1. monoclinic HfO2, ruthenium dopant on a hafnium site, charge +2, spin 1, about C1 symmetry, nucleus: Hf with 7 O at 2.03 to 2.23 Å, 3.43 Å from the atom with the most spin: r²SCAN on HSE06 geometries (remark: hardly checked against measurements for such a metal; the isotropic part lacks core polarization) Hf-177 isotropic HFCC 5.83 MHz, ¹⁷⁷Hf dipolar HFC A_dip (A∥ = A_iso + 2A_dip) 0.93 MHz